First-principles data

| Formula | Space group | Case | Theory | Remark | Result |
|---|---|---|---|---|---|
| GaAs | F-43m | ordered alloy with C on 1 of 8 Ga sites, neutral Ga7CAs8 cell of symmetry F-43m, in shear on (111) along [11-2], other stresses relaxed | HSE06 on r2SCAN geometries | on a coarse k-mesh that may miss the band edges | band gap (from the highest filled to the lowest empty level, so zero if the guest adds carriers, at r2SCAN's highest stress) 0.00 eV |
| β-NbPt3 | - | r²SCAN geometry, a < b < c setting | HSE06 hybrid DFT | - | mean Fermi velocity 4.64 ×10⁵ m/s |
| gas-phase dissociative ionization e⁻ + NbCl4(SMe) → NbCl4⁺ + SMe + 2 e⁻ | - | - | PBE0-D3(BJ)//ωB97X-D3(BJ) | not checked against measurements | thermochemical threshold energy at 0 K 9.83 eV |
| amorphous In-Zn mixed oxide with a molar In-to-Zn ratio of 1:3 | - | O atom (bonded to 1 In and 3 Zn; 3.48 Å from the defect) at an O vacancy holding one H (charge -1; as H on metal; the missing O was bonded to 1 In and 3 Zn; nearest metals Zn at 1.5 Å, Zn at 1.7 Å, Zn at 1.8 Å, Zn at 2.6 Å and Zn at 2.9 Å) | r2SCAN meta-GGA | not checked against measurements; a learned potential made the glass; metals trap two of the electrons, and in HSE06 such forms are almost never as stable as charge +1; without the cell's charged background, about 0.2 eV higher per unit of positive charge; with the core hole its sign may differ | initial-state O 1s binding-energy shift (relative to its element's mean in the defect-free film) 0.07 eV; initial-state O 1s binding-energy shift (relative to the same atom without the defect) -0.04 eV |
| cubic GaP | - | silicon–vacancy complex (Si_Ga–V_P), most favourable atomic arrangement for each defect charge | DD-r2SCAN | the pair may not be bound; not checked against measurements | lowest principal value of the elastic dipole (positive if it expands the crystal) (charge +2, Fermi level at the valence band top) 0.6 eV; middle principal value of the elastic dipole (positive if it expands the crystal) (charge +2, Fermi level at the valence band top) 0.6 eV; highest principal value of the elastic dipole (positive if it expands the crystal) (charge +2, Fermi level at the valence band top) 1.5 eV |
| ZnInGaO4 | R3m, No. 160 | tin dopant on an indium site, modeled as ordered, 1 x 10^20 defects per cm^3 of charge +1, ignoring phonon scattering by free carriers, mean over all directions | r2SCAN + T-matrix and Boltzmann transport | this method missed its lab check on dopants that give free carriers; the real, disordered material conducts heat much less well | lattice thermal conductivity at 300 K (with only the defect's mass change) 24.8 W/(m K) |
| amorphous SiO2 film surface with an areal OH density of 4.1/nm² | - | reaction O-[C5H13O2Si]* + Hf(NEtMe)4 → O-Hf(NEtMe)3* + [C5H13O2Si]NEtMe (Hf(NEtMe)4 = tetrakis(ethylmethylamido)hafnium) at a full inhibitor layer of trimethoxy(propyl)silane (bound by Si(nPr)(OMe)3 + H* → SiC5H13O2* + CH4O; 2.8 per nm²), less one molecule per cell,, surface cell area 1.45 nm², p = 10 Pa | transition-state theory on rev-vdW-DF2//r2SCAN+rVV10 | not checked against measurements; crowded by its periodic images; one patch of a glass that a learned potential made; the slab has a lower form; with estimated vibrations | log10 of the net rate per site in s⁻¹, ignoring competing reactions (150 °C) -25.7; log10 of the net rate per site in s⁻¹, ignoring competing reactions (250 °C) -22.3; log10 of the net rate per site in s⁻¹, ignoring competing reactions (350 °C) -20.0 |
| rock salt ZnO with Mg on 33.3% of the cation sites | - | stress-free, one quasi-random Zn32Mg16O48 cell | r2SCAN+rVV10 | - | effective coordination number of Zn 6.0; mean bond length of Zn 2.125 Å; effective coordination number of Mg 6.0; mean bond length of Mg 2.103 Å; effective coordination number of O 6.0; mean bond length of O 2.117 Å |